BH adsorbed on Pt(111) / rev-vdW-DF2 / minimum adsorbate–surface B–Pt distance 2.08 Å / intra-adsorbate B–H bond length 1.20 Å